{"formula": "FeRh4ZnSn2", "sg": "P4/mmm", "xc": "BEEF-vdW", "mean density of states in a window of roughly ±0.4 eV centred on E_F [states/eV per atom]": 0.613, "spin polarization near the Fermi level [%]": -52.43, "maximum local spin moment [Bohr magnetons]": 3.083}
{"formula": "HfPdNiAl", "sg": "P-3m1", "xc": "GGA-PBEsol", "mean density of states in a window of roughly ±0.4 eV centred on E_F [states/eV per atom]": 0.530}
{"formula": "Ca2Pt4CuGe3", "sg": "P-4m2", "xc": "AM05", "mean density of states in a window of roughly ±0.4 eV centred on E_F [states/eV per atom]": 0.489}
{"formula": "hexagonal ZrO", "case": "rhodium at the zirconium position (RhZr) (6-fold site), 1-in-18 replacement", "xc": "HSE", "mean density of states in a window of roughly ±0.4 eV centred on E_F [states/eV per atom]": 0.133}
{"formula": "TaMnB4", "sg": "P6/mmm", "xc": "r²SCAN+rVV10", "mean density of states in a window of roughly ±0.4 eV centred on E_F [states/eV per atom]": 0.262, "maximum local spin moment [Bohr magnetons]": 2.846}
{"formula": "WMoSi4C6", "sg": "P3m1", "case": "neutral carbon vacancy defect (VC) (site 5 of 6), 48 atoms/cell", "xc": "r²SCAN", "mean density of states in a window of roughly ±0.4 eV centred on E_F [states/eV per atom]": 0.311}
{"formula": "Mg3Si2", "sg": "P4/mbm", "case": "neutral magnesium interstitial (Mg(i)), 40 atoms/cell", "xc": "r²SCAN+SOC", "mean density of states in a window of roughly ±0.4 eV centred on E_F [states/eV per atom]": 0.284}
{"formula": "MgCu3Ga2", "sg": "P63/mmc", "xc": "LDA", "mean density of states in a window of roughly ±0.4 eV centred on E_F [states/eV per atom]": 0.278}
{"formula": "InNiSb", "sg": "F-43m", "case": "neutral antisite antimony on the nickel sublattice (SbNi), 24 atoms/cell", "xc": "r²SCAN+rVV10", "remark": "doubtful", "mean density of states in a window of roughly ±0.4 eV centred on E_F [states/eV per atom]": 0.416}
{"formula": "Sc6BiSb3Te2", "sg": "C2", "xc": "r²SCAN", "mean density of states in a window of roughly ±0.4 eV centred on E_F [states/eV per atom]": 0.452, "mixing energy relative to Sc3Sb2Te and Sc3Bi2Te in the C2/c structure [meV atom⁻¹]": -0.097}
{"formula": "TaW3S5Se3", "sg": "P3m1", "case": "antimony at the tungsten position (SbW) (site 1 of 3), 1-in-9 replacement", "xc": "BEEF-vdW", "mean density of states in a window of roughly ±0.4 eV centred on E_F [states/eV per atom]": 0.276}
{"formula": "BaSbAs", "sg": "P21/m", "case": "lanthanum at the barium position (LaBa), 1-in-8 replacement", "xc": "HSE", "mean density of states in a window of roughly ±0.4 eV centred on E_F [states/eV per atom]": 0.221}
{"formula": "Mg5Au3", "sg": "P63/mcm", "case": "lithium at the magnesium position (LiMg) (8-fold site), 1-in-20 replacement", "xc": "r²SCAN", "remark": "doubtful", "mean density of states in a window of roughly ±0.4 eV centred on E_F [states/eV per atom]": 0.299}
{"formula": "HfRu2FeC", "sg": "P4/mmm", "xc": "HSE", "remark": "doubtful: a missing or small moment may come from starting with too little spin, or none", "mean density of states in a window of roughly ±0.4 eV centred on E_F [states/eV per atom]": 0.245}
{"formula": "Ag2TcI6", "sg": "R-3", "case": "neutral Ag vacancy, 36-atom cell", "xc": "r²SCAN+SOC", "mean density of states in a window of roughly ±0.4 eV centred on E_F [states/eV per atom]": 0.849}
{"formula": "ZnIn2", "sg": "Fm-3m", "xc": "HISS", "remark": "doubtful", "mean density of states in a window of roughly ±0.4 eV centred on E_F [states/eV per atom]": 0.258}
{"formula": "IrPtTe6", "sg": "R-3", "xc": "r²SCAN", "mean density of states in a window of roughly ±0.4 eV centred on E_F [states/eV per atom]": 0.384}
{"formula": "Nb5Se4", "sg": "I4/m", "case": "Hf substituting for Nb (12-fold site), 1 in 15", "xc": "GFN1-xTB (tight binding)", "mean density of states in a window of roughly ±0.4 eV centred on E_F [states/eV per atom]": 1.482}
{"formula": "GdCdGa", "sg": "P31m", "case": "lithium at the gallium position (LiGa) (next to 6 Cd and 3 Gd), 1-in-9 replacement", "xc": "r²SCAN", "mean density of states in a window of roughly ±0.4 eV centred on E_F [states/eV per atom]": 0.366, "spin polarization near the Fermi level [%]": -12.72, "net spin magnetisation per cell [Bohr magnetons]": 64.56, "maximum local spin moment [Bohr magnetons]": 7.167}
{"formula": "HfNi3Ge2", "sg": "P63/mmc", "case": "neutral hafnium vacancy defect (VHf), 36 atoms/cell", "xc": "rVV10", "mean density of states in a window of roughly ±0.4 eV centred on E_F [states/eV per atom]": 0.595}
{"formula": "Ti3Nb3Co7", "sg": "R3m", "xc": "GGA-PBEsol", "mean density of states in a window of roughly ±0.4 eV centred on E_F [states/eV per atom]": 1.226, "spin polarization near the Fermi level [%]": -8.29, "maximum local spin moment [Bohr magnetons]": 0.860}
{"formula": "Mg2Sc3MnS8", "sg": "R-3m", "case": "sodium at the magnesium position (NaMg), 1-in-4 replacement", "xc": "GGA-PBEsol", "mean density of states in a window of roughly ±0.4 eV centred on E_F [states/eV per atom]": 0.122, "spin polarization near the Fermi level [%]": 62.69, "net spin magnetisation per cell [Bohr magnetons]": 7, "maximum local spin moment [Bohr magnetons]": 3.521}
{"formula": "W2Cr2CN3", "sg": "P-6m2", "case": "neutral carbon interstitial (C(i)), 32 atoms/cell", "xc": "HSEsol", "mean density of states in a window of roughly ±0.4 eV centred on E_F [states/eV per atom]": 0.360}
{"formula": "Hf4Ti8BiSb3", "sg": "Cm", "xc": "r²SCAN", "mean density of states in a window of roughly ±0.4 eV centred on E_F [states/eV per atom]": 0.747, "mixing energy relative to HfTi2Sb and HfTi2Bi in the Cmcm structure [meV atom⁻¹]": 1.956}
{"formula": "YNb3Fe8", "sg": "P3m1", "xc": "GGA-PBEsol", "remark": "doubtful", "mean density of states in a window of roughly ±0.4 eV centred on E_F [states/eV per atom]": 1.257, "spin polarization near the Fermi level [%]": -10.16, "maximum local spin moment [Bohr magnetons]": 1.473}
{"formula": "Al4Se3S2", "sg": "C2/m", "xc": "MS0", "mean density of states in a window of roughly ±0.4 eV centred on E_F [states/eV per atom]": 0.208}
{"formula": "Ba2FeNbO6", "sg": "P4/mmm", "xc": "optB88-vdW", "remark": "not the ground state", "mean density of states in a window of roughly ±0.4 eV centred on E_F [states/eV per atom]": 0.227, "spin polarization near the Fermi level [%]": -38.59, "maximum local spin moment [Bohr magnetons]": 3.458}
{"formula": "PtPdSi2", "sg": "Pmc21", "xc": "r²SCAN", "mean density of states in a window of roughly ±0.4 eV centred on E_F [states/eV per atom]": 0.242}
{"formula": "Co5IrPd6", "sg": "Cm", "case": "widely separated impurity pair", "xc": "BEEF-vdW", "mean density of states in a window of roughly ±0.4 eV centred on E_F [states/eV per atom]": 1.127, "spin polarization near the Fermi level [%]": -50.18, "net spin magnetisation per cell [Bohr magnetons]": 23.89, "maximum local spin moment [Bohr magnetons]": 2.007}
{"formula": "Ti3Rh4Ni", "sg": "P4/mmm", "xc": "r²SCAN", "remark": "doubtful: the average over energy may be far from the value at the Fermi level itself, and can even change the other way", "mean density of states in a window of roughly ±0.4 eV centred on E_F [states/eV per atom]": 0.833}
{"formula": "TiRuSi", "sg": "Pnma", "case": "Sb substituting for Si, 12.5% Sb", "xc": "r²SCAN+D3(BJ)-ATM", "mean density of states in a window of roughly ±0.4 eV centred on E_F [states/eV per atom]": 0.458}
{"formula": "Heusler MnCo2Ge", "case": "nickel at the cobalt position (NiCo), 1-in-16 replacement", "xc": "r²SCAN", "mean density of states in a window of roughly ±0.4 eV centred on E_F [states/eV per atom]": 0.337, "spin polarization near the Fermi level [%]": 63.35, "net spin magnetisation per cell [Bohr magnetons]": 41.08, "maximum local spin moment [Bohr magnetons]": 3.322}